PET-OMat-S (machine-learned potential) run on tetragonal PtAuSn4 in P4/mmm, tetragonal finished: energy of formation = -0.29 eV/atom
r²SCAN run on tetragonal V5RhAl2 in P-4m2, tetragonal finished: energy of formation = -0.39 eV/atom
LDA run on hexagonal Hf3N in P6_322, hexagonal (remark: doubtful: it includes the strain energy of another functional's geometry) finished: energy of formation = -1.18 eV/atom
GGA-PBEsol run on tetragonal CuNiZn2 in P4/mmm, tetragonal finished: energy of formation = -0.18 eV/atom
MACE-MPA-0 (machine-learned potential) run on trigonal LaEr2NC2 in P-3m1, trigonal finished: energy of formation = -0.47 eV/atom
GGA-PBEsol run on Ga7AlP8 in R3m finished: energy of formation = -0.43 eV/atom
GGA-PBEsol run on VCo3Al2 in P4/mmm finished: energy of formation = -0.45 eV/atom
GGA-PBEsol run on Au2ZnGeTe4 in I-42m finished: energy of formation = -0.07 eV/atom
vdW-DF-cx run on orthorhombic V3GaN in Cmcm, orthorhombic (remark: doubtful: it includes the strain energy of another functional's geometry) finished: energy of formation = -0.85 eV/atom
PET-MAD-S 1.6 (machine-learned potential) run on tetragonal Ga3Al2N2Sb3 in I-4m2, tetragonal finished: energy of formation = -0.08 eV/atom
vdW-DF-cx run on tetragonal Pt2FePd5 in I4/mmm, tetragonal (remark: doubtful: it includes the strain energy of another functional's geometry) finished: energy of formation = -0.07 eV/atom
mBEEF run on orthorhombic CsLiCu2Br4 in I222, orthorhombic finished: energy of formation = -1.21 eV/atom
r²SCAN run on trigonal ZnCd2Se3 in P3m1, trigonal finished: energy of formation = -0.77 eV/atom
HSE run on rhombohedral Sc3Ga2Al2N7 in R-3m, rhombohedral finished: energy of formation = -1.24 eV/atom
GGA-PBEsol run on trigonal Hg6S2Se3Te in P3m1, trigonal finished: energy of formation = -0.17 eV/atom
HSE run on orthorhombic La2In3AgS8 in Imm2, orthorhombic finished: energy of formation = -1.16 eV/atom
GGA-PBEsol run on tetragonal BaHf2As2 in I4/mmm, tetragonal finished: energy of formation = -0.85 eV/atom
r²SCAN run on Ba2Zn3CdO6 in C2 finished: energy of formation = -1.95 eV/atom
SevenNet-l3i5 (machine-learned potential) run on Ba2IrBiO6 in P-1 finished: energy of formation = -1.72 eV/atom
HSE run on tetragonal Na2MgSiTe4 in I-42m, tetragonal finished: energy of formation = -0.73 eV/atom
LDA run on In4AlGaP2Sb4 in P1 finished: energy of formation = -0.17 eV/atom
SevenNet-0 (machine-learned potential) run on CsLiHfF6 in P312 finished: energy of formation = -3.45 eV/atom
GGA-PBEsol run on La3Y2LuSe3S3 in Cm finished: energy of formation = -2.06 eV/atom
HSE run on tetragonal TiTaPtAl5 in P4/mmm, tetragonal (remark: doubtful: it includes the strain energy of another functional's geometry) finished: energy of formation = -0.44 eV/atom
vdW-DF-cx run on CsAu2Cl2I in P21/m finished: energy of formation = -0.88 eV/atom
LDA run on orthorhombic CdZnSeTe in I2_12_12_1, orthorhombic (remark: doubtful: it includes the strain energy of another functional's geometry) finished: energy of formation = -0.45 eV/atom
LDA run on tetragonal ScTiCuGa in P4mm, tetragonal finished: energy of formation = -0.37 eV/atom
WC run on hexagonal RbAlPH in P6_3mc, hexagonal finished: energy of formation = -0.48 eV/atom
PET-OMAD-S (machine-learned potential) run on tetragonal WNbSi2 in P4mm, tetragonal finished: energy of formation = -0.36 eV/atom
r2SCAN+D3(BJ) run on rhombohedral Ca2LaO2 in R-3m, rhombohedral finished: energy of formation = -2.44 eV/atom
r²SCAN run on Li2Ta2SeS3 in P3m1 finished: energy of formation = -1.38 eV/atom
GGA-PBEsol run on Ti2Ge in I4/mmm finished: energy of formation = -0.55 eV/atom